LaNi3Ga2 (space group P6/mmm) by r2SCAN → interband ε2 (0.5 eV) 52, interband ε2 (0.75 eV) 43, interband ε2 (1 eV) 32, interband ε2 (1.25 eV) 29, interband ε2 (1.5 eV) 25, interband ε2 (2 eV) 19
Mg<sub>2</sub>Ca<sub>6</sub>Sr (space group C2/m) by r2SCAN → quadrupole coupling size (Mg) 0.354 MHz, highest NQR line (Mg) 0.094 MHz
Mn<sub>3</sub>Cu<sub>2</sub>Sr<sub>4</sub>O<sub>8</sub>Se<sub>2</sub> (space group I4/mmm) by r2SCAN → volume 14 Å³/atom
CaBaB<sub>12</sub> (space group Fm-3m) by r2SCAN → absorption of a small sphere in water (400 to 700 nm) 4.2 μm²/μm³, absorption of a small sphere in water (700 to 1350 nm) 0.05 μm²/μm³
Ru<sub>3</sub>Cr<sub>2</sub>V<sub>3</sub> (space group Immm) by r2SCAN → volume 13 Å³/atom
In<sub>2</sub>ZnMg<sub>4</sub>Sr (space group R-3m) by r2SCAN → absorption of a small sphere in water (400 to 700 nm) 8.2 μm²/μm³, absorption of a small sphere in water (700 to 1350 nm) 2.5 μm²/μm³
Sn<sub>4</sub>Au<sub>4</sub>ZrHf<sub>2</sub> (space group I-42m) by r2SCAN → energy above hull 2 meV/atom, cohesive energy 4.56 eV/atom, density 10.72 g/cm³, formation energy with spin-orbit coupling -0.495 eV/atom
Ti2At3Cl3 (space group P-62m) by r²SCAN+rVV10 → mean electron effective mass 6.70 m_e
PdAgCs<sub>2</sub>Br<sub>5</sub> (space group P4/mmm) by r²SCAN+SOC → r2SCAN gap with the coupling 0.38 eV
AlGa<sub>2</sub>CuIr<sub>2</sub>Zr<sub>3</sub> (space group Amm2) by r2SCAN → mean interband ε2 from 800 to 2500 nm 33
Bi<sub>3</sub>YO<sub>6</sub> (space group R-3) by r2SCAN → mean Bader charge (Y) 2.23 e, mean Bader charge (Bi) 1.88 e, mean Bader charge (O) -1.31 e
PdPbP<sub>2</sub>O<sub>7</sub> (space group Pnma) by r²SCAN shifted to the HSE06 gap → refractive index at 589 nm (along a) 1.95, refractive index at 589 nm (along b) 1.87, refractive index at 589 nm (along c) 1.97
Cu<sub>5</sub>Pd<sub>6</sub>Fe (space group Cmmm) by r2SCAN → log moment slope with log volume 0.10, hydrostatic bulk modulus 175 GPa
ClO<sub>2</sub>GeF<sub>5</sub> (space group C222<sub>1</sub>) by r²SCAN+rVV10 → electrons per atom (filled shells, O 2p) 4.3, band centre from the valence band top (filled shells, O 2p) -3.29 eV, electrons per atom (filled shells, F 2p) 5.6, band centre from the valence band top (filled shells, F 2p) -1.47 eV
AuMgO<sub>2</sub> (space group Cmmm) by r2SCAN → electrons per atom (filled shells, Au 5d) 9.2, band centre from the Fermi level (filled shells, Au 5d) -4.70 eV, electrons per atom (filled shells, O 2p) 5.2, band centre from the Fermi level (filled shells, O 2p) -4.71 eV
BaTlSBr (space group R3m) by r²SCAN+rVV10 → distance to the next valence band 0.62 eV
CuPd<sub>5</sub>Mn<sub>4</sub> (space group Pmmm) by r2SCAN → plasma frequency 3.20 eV, rms Fermi velocity 5.80 ×10⁵ m/s, resistivity times mean free path 30.3 ×10⁻¹⁶ Ω m², lowest plasma frequency 2.90 eV, highest plasma frequency 3.56 eV, resistivity times mean free path along best axis 26.4 ×10⁻¹⁶ Ω m²
NpRbCs<sub>2</sub>Cl<sub>6</sub> (space group P2<sub>1</sub>/c) by r²SCAN+U → sizes of spin moments (with spin-orbit coupling, Np) 3.58 μB, net spin moment (with spin-orbit coupling) 3.88 μB per formula unit
Pt<sub>4</sub>La<sub>3</sub>As<sub>2</sub> (space group C2/m) by r2SCAN → elastic constant (C44) 33.9 GPa, elastic constant (C55) 56.3 GPa, elastic constant (C66) 33.8 GPa, elastic constant (C15) -9.5 GPa, elastic constant (C25) -34.3 GPa, elastic constant (C35) -13.3 GPa
GaCuCOCl<sub>4</sub> (space group P-1) by r²SCAN+SOC → valence spin splitting 0.00 meV, valence spin splitting coefficient α 0.00 eV Å, conduction spin splitting 0.00 meV, conduction spin splitting coefficient α 0.00 eV Å
Ga<sub>6</sub>Cu<sub>6</sub>Ca (space group Immm) by r2SCAN → colour CIELAB (L*) 85, colour CIELAB (a*) -1, colour CIELAB (b*) 2, colour CIELAB (C*) 2
CuNiSr<sub>2</sub>Sb<sub>2</sub> (space group P-6m2) by r²SCAN+rVV10 → wavelength (dip in reflectance) 410 nm, reflectance (dip in reflectance) 30 %
ScSr<sub>3</sub>Sb<sub>3</sub> (space group P2<sub>1</sub>/c) by r²SCAN+rVV10 shifted to the HSE06 gap → refractive index at 589 nm (at 36° from c) 3.65, refractive index at 589 nm (at 45° from a) 4.13, refractive index at 589 nm (along b) 4.26
SrFePuO6 (space group P-31c) by r²SCAN+U → formation energy -2.5 eV/atom